Calculated properties

Task: estimate the r2SCAN meta-GGA result for a Zn atom (bonded to 3 O; to 4 O without the defect; 2.42 Å from the defect) at an O vacancy (charge 0; the missing O was bonded to 1 Ga and 2 Zn; nearest metals Ga at 1.6 Å, Zn at 1.7 Å, Zn at 2.4 Å, Zn at 2.8 Å and Zn at 2.8 Å) in amorphous Ga-Zn oxide (Ga:Zn = 1:5) (remark: such values missed their lab check; a learned potential made the glass).
Answer: quadrupole coupling C_Q of ⁶⁷Zn 45.8 MHz and field-gradient asymmetry η 0.85